Calculated properties

According to r²SCAN+rVV10, RbGaS2 [C2/c, No. 15] has a constant-volume specific heat capacity at 298 K of 0.417 kJ/(kg K).

At the r²SCAN+U level, InCrTeO6 [P-31c] (remark: without LO-TO splitting) shows a maximum zone-center phonon frequency (no LO-TO splitting) of 741 cm⁻¹.

At the DFT (r2SCAN) level, MnAlSi [Pnma, No. 62] shows an average vibrational frequency of the manganese atoms of 283 cm⁻¹, an average vibrational frequency of the aluminum atoms of 349 cm⁻¹ and an average vibrational frequency of the silicon atoms of 323 cm⁻¹.

According to DFT (r2SCAN), yavapaiite-type BaGe(PO4)2 [C2/m, No. 12] has a square root of the a-axis mean-square displacement of P at 298 K of 0.065 Å, a b-axis RMS displacement of P at 298 K of 0.060 Å, a root-mean-square displacement of phosphorus along the c axis at 298 K of 0.066 Å, a square root of the a-axis mean-square displacement of O at 298 K of 0.091 Å, a b-axis RMS displacement of O at 298 K of 0.091 Å and a root-mean-square displacement of oxygen along the c axis at 298 K of 0.088 Å.

According to DFT (r2SCAN), La2ScRhO6 [P2_1/c, No. 14] has a F_vib(50 K) of 59 meV/atom, a F_vib(100 K) of 57 meV/atom, a F_vib(200 K) of 47 meV/atom, a F_vib(298 K) of 29 meV/atom, a F_vib(600 K) of -64 meV/atom and a F_vib(1000 K) of -244 meV/atom.

According to r²SCAN + SOC, BaAu2SiS4 [I222, No. 23] has a Seebeck coefficient S of the undoped material at 600 K of -190 μV K⁻¹ and a Seebeck coefficient S of the undoped material at 900 K of -137 μV K⁻¹.

According to DFT (r2SCAN), RbAgO [I4/mmm, No. 139] has an averaged Rb self-IFC of 39 N/m, an averaged Ag self-IFC of 158 N/m and an averaged O self-IFC of 144 N/m.

According to hybrid DFT (HSE06), negative charge carriers (e⁻) in Ba2PrSbO6 [Fm-3m, No. 225] has a thermopower S with 1e+18 carriers/cm³ at 600 K of -462 μV K⁻¹, a thermopower S with 1e+19 carriers/cm³ at 600 K of -270 μV K⁻¹, a thermopower S with 1e+20 carriers/cm³ at 600 K of -126 μV K⁻¹ and a thermopower S with 1e+21 carriers/cm³ at 600 K of -80 μV K⁻¹.

According to HSE06 + SOC, orthorhombic PdSe2 [Pbca] has a thermopower S (undoped, c direction, 300 K) of 537 μV K⁻¹, a thermopower S (undoped, c direction, 600 K) of 327 μV K⁻¹ and a thermopower S (undoped, c direction, 900 K) of 258 μV K⁻¹.

At the r²SCAN+rVV10 and r²SCAN level, defect chalcopyrite CdIn2Se4 [I-4, No. 82] shows a maximum thickness-shear electromechanical coupling coefficient k² of 2.8 %, a maximum effective transverse piezoelectric coefficient e31,f of 0.27 C/m2 and a maximum energy harvesting figure of merit of 0.79 GPa.

According to HSE06 + SOC, holes in Ag3Cu3P2S8 [P1, No. 1] has a maximum power factor per unit relaxation time (PF/τ) for Seebeck magnitudes ≥ 100 μV/K at 300 K of 3.8 ×10¹⁰ W/(m K² s).

According to DFT (r2SCAN), CaMg(PO4)F [C2/c] (remark: without LO-TO splitting) has a maximum zone-center phonon frequency (no LO-TO splitting) of 1067 cm⁻¹.